Computed values

We ran PBEsol ΔSCF on HSE06 geometries on an O atom (bonded to 2 Zn at 1.99 to 2.04 Å and 2 In at 2.22 to 2.29 Å; 6.0 Å into the amorphous InGaZn4O7 from the interface) in a stack of amorphous HfO₂ on an amorphous InGaZn₄O₇ substrate (remark: atoms' shifts narrowly missed their lab check; one small model of the interface) and found that its core-level O 1s binding-energy shift (relative to the mean line inside the amorphous InGaZn4O7) is -0.46 eV, its initial-state part of the O 1s shift (relative to the mean line inside the amorphous InGaZn4O7) is -0.29 eV and its final-state (screening) part of the O 1s shift (relative to the mean line inside the amorphous InGaZn4O7) is -0.17 eV.